First-principles data

With DFT (r2SCAN), we obtain for AgHgBr4 (silver mercury bromide) [C2/m] a Weiss temperature of -25 K.
With r2SCAN + spin-orbit coupling, we obtain for intermetallic Mn2Rh3Ir3 [Pmmm] an orbital magnetic moment of manganese with spins along c of 0.041 μ_B.
Calculations on Sc2IrAu [P4/mmm] with DFT (r2SCAN) yield a size of the Ir NMR quadrupolar coupling C_Q of 21.5 MHz, a highest pure quadrupole resonance frequency of iridium of 11.0 MHz, an electric field gradient V_zz at Au of 1.36 ×10²¹ V/m², a η of the EFG at Au of 0.05, a size of the Au NMR quadrupolar coupling C_Q of 18.0 MHz and a highest pure quadrupole resonance frequency of gold of 9.01 MHz.
With DFT (r2SCAN), we obtain for intermetallic La2Rh3Au [R-3m] an electric field gradient V_zz at Au of -32.1 ×10²¹ V/m², a η of the EFG at Au of 0.00, a size of the Au NMR quadrupolar coupling C_Q of 425 MHz and a highest pure quadrupole resonance frequency of gold of 213 MHz.
With r2SCAN with HSE06 band edges, we obtain for the Zn/Ga2AsSb(001) contact (remark: this method failed a lab check: a barrier's change between two contacts on one III–V crystal; this method failed a lab check: a barrier's change between two nitrides or other such compounds on Si or Ge) a Schottky barrier to the conduction band of 0.36 eV and a Schottky barrier to the valence band of 0.05 eV.
With r2SCAN0, we obtain for α-GeTe [R3m] a C33 of 27.3 GPa, a C44 of 29.3 GPa and a C66 of 35.9 GPa.
With r2SCAN + spin-orbit coupling, we obtain for intermetallic YFe8Al4 [I4/mmm] a MAE per unit volume of 0.0030 MJ/m³ and a magnetocrystalline anisotropy energy of 0.0004 meV per magnetic atom.
With DFT (r2SCAN), we obtain for the 197Au Mössbauer spectrum of intermetallic Ca2Pt3AuGa4 [P-4m2] a ΔE_Q(Au) of 1.77 mm/s, an electric field gradient V_zz at Au of 16.7 ×10²¹ V/m² and a η of the EFG at Au of 0.00.
With DFT (r2SCAN), we obtain for intermetallic Mg2Zr2Ag [I4/mmm] a number of interstitial electrons per formula unit of 0.13.
Calculations on intermetallic Pd3AuAl4 [R3] with DFT (r2SCAN) yield an electric field gradient V_zz at Au of -2.11 ×10²¹ V/m² and a η of the EFG at Au of 0.00.
With r2SCAN+rVV10, we obtain for C14H15F6IrO [P-1] an electric field gradient V_zz at Ir of -21.0 ×10²¹ V/m², a η of the EFG at Ir of 0.18, a size of the Ir NMR quadrupolar coupling C_Q of 415 MHz, a highest pure quadrupole resonance frequency of iridium of 209 MHz, an electric field gradient V_zz at O of 1.27 ×10²¹ V/m² and a η of the EFG at O of 0.84.
With r2SCAN with HSE06 band edges, we obtain for a Ga self-interstitial in YGG (Y3Ga5O12) (in the growth limit that most favours this defect) a defect formation energy at mid-gap of 1.78 eV.
With r2SCAN+rVV10, we obtain for Sr2GeSe4 [Ama2] a 1D u_rms(Sr) at 0 K of 0.050 Å, a 1D u_rms(Ge) at 0 K of 0.042 Å and a 1D u_rms(Se) at 0 K of 0.047 Å.
Calculations on NaOsCl6 (sodium osmium chloride) [P4_2/m] with r2SCAN+rVV10 yield an electric field gradient V_zz at Os of -1.93 ×10²¹ V/m² and a η of the EFG at Os of 0.76.
Calculations on negative charge carriers (e⁻) in C4H2KN3O [P2_1/c] with r2SCAN + spin-orbit coupling (remark: The electrons are so heavy that they may hop rather than move in bands, which the calculation assumes) yield a thermoelectric power at 600 K and a carrier density of 1e+18 cm⁻³ of -763 uV/K, a thermoelectric power at 600 K and a carrier density of 1e+19 cm⁻³ of -564 uV/K, a thermoelectric power at 600 K and a carrier density of 1e+20 cm⁻³ of -365 uV/K and a thermoelectric power at 600 K and a carrier density of 1e+21 cm⁻³ of -161 uV/K.
With DFT (r2SCAN), we obtain for intermetallic Sc12Pt6Bi [Im-3] an electric field gradient V_zz at Pt of -43.4 ×10²¹ V/m² and a η of the EFG at Pt of 0.90.